compound  symmetry  case  theory  remark  result  measured
GeNb₂O₆  C2/c, no. 15  -  HSE06  -  computed energy gap 2.73 eV  -
PrNiAs  P6₃/mmc, no. 194  -  r2SCAN  -  minimum over directions of the r2SCAN phonon-limited resistivity ρ at room temperature 40.02 uOhm cm  -
ordered CdTe₀.₇₅Se₀.₂₅  P4̄3m, no. 215  -  r2SCAN+rVV10  -  highest AO figure of merit for longitudinal acoustic waves 18.88 10⁻¹⁵ s³/kg; largest Brillouin scattering figure of merit n⁷p²/ρv 13.6 10⁻⁹ m² s/kg; mean refractive index change per unit pressure -8.50 10⁻³ per GPa; maximum stress-optic constant C 44.2 per TPa  -
Cu6CoO8Cl  Fm-3m  -  Boltzmann equation in r2SCAN+U  without scattering by electrons or spins; metallic, and in good metals electrons carry most of the heat; the lattice part leaves out scattering by electrons, so may be too high  ratio of maximum to minimum directional lattice thermal conductivity at room temperature from the Boltzmann transport equation with r2SCAN+U 1.00; lattice thermal conductivity along the least conductive direction at room temperature (BTE, r2SCAN+U) 11.23 W/m·K; r2SCAN+U direction-averaged lattice thermal conductivity κL at room temperature 11.23 W/m·K  -
Sr₂Pd₂Zn₁₅  R3̄m, no. 166  -  r2SCAN  -  total magnetic moment per atom 0.00 μB/atom  -
Ca₃UO₆  R3̄, no. 148  -  a fit to the RPA's screening (on r2SCAN's bands)  -  screening parameter μ 1.38 Å⁻¹  -
CuAu-ordered CuGaS2  P-4m2  -  HSE06  -  heat of formation -0.72 eV per atom  -
ordered InAs₀.₂₅P₀.₇₅ (101)  I4̄2m, no. 121  -  r2SCAN+rVV10  -  specific surface energy 0.99 J/m^2  -
IrSbSe₄  P1̄, no. 2  -  r2SCAN+rVV10  -  heat of formation -0.25 eV per atom  -
Sc₄NiAu₃ (214)  P4/mmm, no. 123  no spin  r2SCAN  -  E_vac − EF 3.46 eV  -
ordered Mg₀.₂Hg₀.₈Te  I4̄, no. 82  -  r2SCAN  -  heat of formation -0.36 eV per atom  -
PbY2Te4  Pnma  -  HSE06  -  computed minimum vertical gap between the valence and conduction bands 1.90 eV; D_calc 6.21 g/cm³; energy above the lowest-energy combination of other phases 28 meV/atom  -
Cu2HgSiTe3S  Cm  -  HSE06  -  computed minimum vertical gap between the valence and conduction bands 0.91 eV  -
In4SnS8  R3m  -  strained cells' stresses (r2SCAN+rVV10)  -  input longitudinal modulus for the AMSET calculation 90 GPa  -
BaGa12O19  P63mc  -  r2SCAN  -  cutoff MFP giving half of the total lattice thermal conductivity at room temperature by the BTE with the r2SCAN meta-GGA 19.7 nm; 4-phonon to total scattering rate ratio for heat-carrying modes (phonon BTE, r2SCAN, 300 K) 5.3 %  -
BaSrPtZn  Amm2, no. 38  -  r2SCAN  -  D_calc 6.58 g/cm³; energy above the lowest-energy combination of other phases 40 meV/atom; E_coh 3.34 eV per atom; N(EF) 0.58 per eV per atom  -
Hf₂ZrN₄  Cmcm, no. 63  -  derived from AMSET without the carriers' screening of phonons (r2SCAN's bands fitted to HSE06's, with spin-orbit coupling), and from the phonons' Boltzmann equation (r2SCAN)  -  n-type zT_max at 600 K with κ_lat extrapolated from 300 K 0.064  -
In₃Sb₂Te  Immm, no. 71  -  Meep, on r2SCAN+rVV10  -  wire-grid polarization extinction ratio (PER) at 248 nm 18.0 dB; optical transmittance of the wire grid at a wavelength of 248 nm 45 %  -
KNa2BaFeTi3Si4O18  P1  -  r2SCAN+U  -  largest atomic magnetic moment 3.91 μB; saturation magnetisation μ_0M_s 0.00 T; FM stabilisation energy against the most favourable competing order -2 meV per magnetic atom  -
Ag₂CdSnSe₂S₂ (111̄)  C2, no. 5  -  r2SCAN  -  specific surface energy 0.33 J/m^2  -
InHf3N2  P63/mmc  -  r2SCAN  -  ρλ product 21.8 10⁻¹⁶ Ω m²; ρ0λ along the optimal transport axis 20.5 10⁻¹⁶ Ω m²; ρλ along the worst axis 25.0 10⁻¹⁶ Ω m²; majority-minus-minority spin polarisation of the current 0.00 %  -
Ta₅Re₃  P4/mmm, no. 123  interstitial hydrogen (Hᵢ)  r2SCAN  -  interstitial hydrogen binding energy -0.01 eV; excess volume of the cell with one added H atom over the pristine cell 3.2 Å^3; change in the cell's net magnetic moment due to a single hydrogen interstitial 0.00 μB  -
CsCr2Se4  P2/m  -  r2SCAN  -  elastic shear modulus 16 GPa; E 41 GPa  -
NaBaTeF  P4/nmm, no. 129  -  r2SCAN+rVV10  -  elastic shear modulus 19 GPa; E 49 GPa  -
Li₂SrSnO₄  I4̄2m, no. 121  -  r2SCAN+rVV10  -  incompressibility 84 GPa  -
K2TiSi3O9  R3  -  G0W0 from r2SCAN  -  computed Eg^dir (G0W0, no excitonic effects) 6.65 eV  -
ErZrMn₄Si₄  P4/mmm, no. 123  -  r2SCAN  -  incompressibility 148 GPa  -
InSbSe  Pnma  -  G0W0 from r2SCAN (with r2SCAN's spin-orbit coupling added)  -  computed lowest direct G₀W₀ quasiparticle gap including SOC 1.53 eV; computed G0W0+SOC direct–fundamental gap difference 0.16 eV  -
LaPdSb  P6₃/mmc, no. 194  -  r2SCAN+rVV10  -  D_calc 8.07 g/cm³; energy above the lowest-energy combination of other phases -95 meV/atom; E_coh 5.09 eV per atom; N(EF) 0.18 per eV per atom  -
Na₇Cd₂  P3̄m1, no. 164  -  r2SCAN+rVV10, from the optical spectrum  -  conduction-electron plasma energy 5.07 eV  -
W₂B  I4/m, no. 87  -  r2SCAN  -  D_calc 17.08 g/cm³; E_coh 7.64 eV per atom; N(EF) 0.524 per eV per atom  W2B (tetragonal, I4/mcm): density 17.09 g/cm³ (theoretical (X-ray) density)
TiNbCu  P4/nmm, no. 129  -  r2SCAN  -  D_calc 7.33 g/cm³; energy above the lowest-energy combination of other phases 21 meV/atom; E_coh 5.08 eV per atom; N(EF) 0.88 per eV per atom  -